Computed values

surface reaction CH3CCCCH3(ads) + O(ads) → CH3CCCCH2(ads) + OH(ads) on Mo(110) by rev-vdW-DF2 (remark: not checked against measurements) -> reaction energy (each species adsorbed separately) 1.01 eV
the reaction hfac* + CH3CH2OH* → Hhfac* + CH3CH2O* on Ir(111), Hhfac: hexafluoroacetylacetone (enol), hfac: hexafluoroacetylacetonate by optB88-vdW//rev-vdW-DF2 (remark: not checked against measurements) -> reaction energy (each species adsorbed separately) 0.09 eV
surface reaction CH3CH(CH)NC(CH3)N(ads) + O(ads) → CH3CH(C)NC(CH3)N(ads) + OH(ads) on Co(0001) by r²SCAN+rVV10//rev-vdW-DF2 (remark: not checked against measurements) -> reaction energy (each species adsorbed separately) 0.51 eV
reaction C6H6* → cyclo[CCHCHCHCHCH]* + H* on Si-terminated C54-TiSi2(111) by r²SCAN+rVV10//rev-vdW-DF2 (remark: not checked against measurements) -> reaction energy (each species adsorbed separately) -0.06 eV
*Al(C2H5)F → *AlF + *C2H5 on the Al-terminated (100) facet of RuAl by r²SCAN+rVV10//rev-vdW-DF2 (remark: this method puts whole depositions too far uphill) -> reaction energy (each species adsorbed separately) 0.71 eV
pristine W(110), reaction HfCl4 → HfCl3* + Cl* at a full inhibitor layer of butanoic acid (bound by nPrCOOH → C4H7O* + O* + ½ H2; 4.0 per nm²), less one molecule per cell,, 1.48 nm² cell by rev-vdW-DF2//r²SCAN+rVV10 (remark: not checked against measurements; the inhibitors move aside, over an unknown barrier) -> reaction energy (from the separated reactants to the adsorbed products) -2.05 eV
the reaction SiN(CH3)2* → N(CH3)2* + Si* on Si-terminated tetragonal MoSi2(112) by optB88-vdW//rev-vdW-DF2 (remark: not checked against measurements) -> reaction energy (each species adsorbed separately) -0.43 eV
reaction ring-C6* → chain-C6* on Si-terminated MnP-type RhSi(011) (axes b < a < c), chain-C6: a chain of bare carbon atoms, ring-C6: a ring of bare carbon atoms by optB88-vdW//rev-vdW-DF2 (remark: not checked against measurements) -> reaction energy (each species adsorbed separately) -0.79 eV